Computed values

Compound; Case; Functional; Remark; Energy relative to AbbA BcA stacking [meV per unit cell]; Interlayer spacing between the facing atomic planes [Å]; Electrostatic potential step (vacuum above minus below) [mV]
a bilayer of ZrSSe (S-Zr-Se from the bottom) on GaSe with its upper layer shifted 5/6 of the cell's long diagonal from AbbA AbC stacking; sites lettered from the bottom, anions in capitals, strained to a common lattice, AbbA BcA is at 1/3; r2SCAN+rVV10; not checked against measurements; 46.57; 3.503; -160.9